Computed values

We ran DFT (r2SCAN) on the (10-10) surface of Zr4C2TeSe (space group P-6m2) (ending in Te (out of Zr2Te) over 2 Zr (out of Zr2Se) and 2 C) and found that its workfunction is 3.7 eV.